Simulation summary

When TiO2:Ga,W (rutile, 2 Ga_Ti + 1 W_Ti in 8 f.u.) (lowest arrangement found, stress-free, space group C2, the ideal rutile cell's axes a ≤ b) is calculated with PBEsol on r²SCAN+rVV10 geometries (remark: not checked against measurements), the avg. Ga Born effective charge (BEC, aa component) is 4.19 e, the average Born effective charge of Ga along the b axis is 4.19 e, the mean Born effective charge Z*cc of Ga is 4.14 e, the avg. O Born effective charge (BEC, aa component) is -2.78 e, the average Born effective charge of O along the b axis is -2.78 e and the mean Born effective charge Z*cc of O is -3.18 e.

When rutile TiO2 with 3 Ga substituting for Ti and 1 Ga interstitial per 16 formula units (lowest arrangement found, stress-free, space group P1, the ideal rutile cell's axes a ≤ b) is calculated with PBEsol on r²SCAN+rVV10 geometries (remark: not checked against measurements; the rutile cell can't hold a distortion that may lower it), the avg. Ga Born effective charge (BEC, aa component) is 4.06 e, the average Born effective charge of Ga along the b axis is 3.70 e, the mean Born effective charge Z*cc of Ga is 3.77 e, the avg. Ti Born effective charge (BEC, aa component) is 5.16 e, the average Born effective charge of Ti along the b axis is 5.22 e and the mean Born effective charge Z*cc of Ti is 6.73 e.

We ran PBEsol on r²SCAN+rVV10 geometries on rutile TiO2 with 2 Ga_Ti and 1 V_O per 8-f.u. cell (lowest arrangement found, (101) film clamped to the lattice of MoO2, space group P1, the ideal rutile cell's axes) (remark: not checked against measurements; for one orientation of the dopants) and found that its avg. Ga Born effective charge (BEC, aa component) is 3.06 e, its average Born effective charge of Ga along the b axis is 3.30 e, its mean Born effective charge Z*cc of Ga is 4.00 e, its avg. Ti Born effective charge (BEC, aa component) is 4.96 e, its average Born effective charge of Ti along the b axis is 5.55 e and its mean Born effective charge Z*cc of Ti is 6.41 e.